First-principles data

gas-phase reaction In(NEtMe)3 + NH3 → In(NH2)(NEtMe)2 + HNEtMe
functional: ωB97M(2)//PBE0-D3(BJ)
remark: not checked against measurements
ΔH_rxn at 298 K: -1.5 kJ/mol

gas-phase reaction BiH2(NMe2) → BiH + HNMe2
functional: r²SCAN-D4//PBE0-D3(BJ)
remark: not checked against measurements; spin-orbit coupling is treated only roughly
ΔH_rxn at 298 K: -19.4 kJ/mol

the gas-phase ligand exchange TaI5 + AlH3 → TaHI4 + AlH2I
functional: PBE0-D3(BJ)//ωB97X-D3(BJ)
remark: not checked against measurements
ΔrH(298 K): -54.4 kJ/mol

the gas-phase reaction SiI4 + H2O → SiI3(OH) + HI
functional: ωB97M-V//PBE0-D3(BJ)
ΔH_rxn at 298 K: -26.9 kJ/mol
Gibbs free energy change of the reaction at 298 K and 1 bar: -34 kJ/mol
Gibbs free energy change of the reaction at 500 K and 1 bar: -41 kJ/mol
Gibbs free energy change of the reaction at 700 K and 1 bar: -48 kJ/mol

gas-phase reaction SiCl3(CH2CH2CH3) + Si(OH)(OSiH3)3 → Si(OSiH3)3(OSiCl2(CH2CH2CH3)) + HCl, second reactant: a molecular model of a lone silanol; surface modeled: silica
functional: PBE0-D3(BJ)//ωB97X-D3(BJ)
remark: not checked against measurements
ΔrH(298 K): -39.9 kJ/mol

gas-phase reaction CoCp(CO) + cyclo[NHSiH2NHSiH2] → CoH(cyclo[NSiH2NHSiH2])Cp(CO), second reactant: a molecular model of a silazane ring of two Si; surface modeled: silicon nitride
functional: PW6B95-D3(BJ)//ωB97X-D3(BJ)
remark: not checked against measurements; a structure keeps a stray imaginary mode
ΔrH(298 K): 52.1 kJ/mol

gas-phase abstraction reaction of AlF3 with SiCl3 to give AlF2 and SiCl3F
functional: r²SCAN-D4//ωB97X-D3(BJ)
ΔrH(298 K): 4.0 kJ/mol

gas-phase reaction HfI4 + Si(OH)(OSiH3)3 → Hf(OH)I3 + SiI(OSiH3)3, second reactant: a molecular model of a lone silanol; surface modeled: silica
functional: CCSD(T)//ωB97X-D3(BJ)
remark: not checked against measurements
ΔrH(298 K): 35.5 kJ/mol

gas-phase reaction CHCCHCCCHCHO → CHCCHCCCHCO + H
functional: r²SCAN+rVV10//PBE0-D3(BJ)
remark: not checked against measurements
ΔrH(298 K): 292.7 kJ/mol

gas-phase reaction WF6 + C6H5OH → W(OC6H5)F5 + HF, second reactant: a molecular model of a phenolic hydroxyl; surface modeled: an oxidised carbon mask, or a resist
functional: PW6B95-D3(BJ)//ωB97X-D3(BJ)
remark: not checked against measurements
ΔrH(298 K): -13.8 kJ/mol

the gas-phase silylation MoO2F2 + SiH4 → MoO2(SiH3)F + HF
functional: PW6B95-D3(BJ)//ωB97X-D3(BJ)
remark: not checked against measurements; a species has a lower, rearranged form
ΔrH(298 K): 107.5 kJ/mol

silyl-transfer reaction Ni(CH2CHCH2)2 + Si2H6 → Ni(CH2CHCH2)(SiH3) + SiH3CH2CHCH2 in the gas phase
functional: r²SCAN-D4//ωB97X-D3(BJ)
remark: not checked against measurements
ΔrH(298 K): 120.6 kJ/mol

gas-phase reaction InEt → InH + C2H4
functional: ωB97M-V//PBE0-D3(BJ)
remark: not checked against measurements
ΔH_rxn at 298 K: 99.1 kJ/mol
Gibbs free energy change of the reaction at 298 K and 1 bar: 63 kJ/mol
Gibbs free energy change of the reaction at 500 K and 1 bar: 38 kJ/mol
Gibbs free energy change of the reaction at 700 K and 1 bar: 14 kJ/mol

vapor-phase ligand metathesis of IrH(CO)4 with Al(CH3)3 giving Ir(CH3)(CO)4 and AlH(CH3)2
functional: r²SCAN-D4//ωB97X-D3(BJ)
remark: not checked against measurements
ΔrH(298 K): 75.4 kJ/mol

homogeneous gas reaction MoO2Cl2 + CH4 → Mo(CH3O)(OH)Cl2 (addition route)
functional: PBE0-D3(BJ)//ωB97X-D3(BJ)
remark: not checked against measurements
ΔrH(298 K): 100.9 kJ/mol

the gas-phase reaction Al(C2H5)2Br → Al(C2H5)(CH2)Br + CH3
functional: r²SCAN-D4//PBE0-D3(BJ)
remark: not checked against measurements
ΔrH(298 K): 312.5 kJ/mol

gas-phase reaction In(OiPr) → InH + Me2CO
functional: ωB97M-V//PBE0-D3(BJ)
remark: not checked against measurements
ΔH_rxn at 298 K: 144.1 kJ/mol
Gibbs free energy change of the reaction at 298 K and 1 bar: 101 kJ/mol
Gibbs free energy change of the reaction at 500 K and 1 bar: 71 kJ/mol
Gibbs free energy change of the reaction at 700 K and 1 bar: 41 kJ/mol

gas-phase reaction Co(tmeda)Cl2 → CoCl2 + tmeda, tmeda: tetramethylethylenediamine
functional: PBE0-D3(BJ)
remark: not checked against measurements
ΔrH(298 K): 211.0 kJ/mol
entropy of reaction at 298 K and 1 bar: 174 J/(mol K)

gas-phase HCl activation by Ru(CO)4 through oxidative addition to yield RuHCl(CO)4
functional: CCSD(T)//ωB97X-D3(BJ)
remark: the same calculation in ωB97M-V missed its lab check on transition metals' reaction enthalpies
ΔrH(298 K): -135.5 kJ/mol

gas-phase reaction Al(N(CH3)2)(CH3)2 → Al(N(CH3)2)(CH3) + CH3
functional: ωB97M-V//PBE0-D3(BJ)
remark: not checked against measurements
ΔrH(298 K): 362.5 kJ/mol

gas-phase reaction Si(OCH3)3(CH2CH2CH3) + SiF(OH)(OSiH3)2 → Si(OCH3)2(CH2CH2CH3)(OSiF(OSiH3)2) + CH3OH, second reactant: a molecular model of a silanol beside a fluoride; surface modeled: silica
functional: PW6B95-D3(BJ)//ωB97X-D3(BJ)
remark: not checked against measurements
ΔrH(298 K): -42.8 kJ/mol

gas-phase reaction Sn(dmap)2 + H2O → Sn(OH)(dmap) + Hdmap, dmap: 1-dimethylamino-2-propoxo
functional: CCSD(T)//PBE0-D3(BJ)
remark: not checked against measurements
ΔH_rxn at 298 K: 49.6 kJ/mol

the gas-phase reaction Ta(OEt)5 + H2S → Ta(OEt)4(SH) + EtOH
functional: r²SCAN-D4//PBE0-D3(BJ)
remark: not checked against measurements
ΔH_rxn at 298 K: 20.9 kJ/mol

the gas-phase reaction Al(CH3)2F → Al(CH2)F + CH4
functional: ωB97M(2)//PBE0-D3(BJ)
remark: not checked against measurements; the program warned about an electronic state
ΔrH(298 K): 298.1 kJ/mol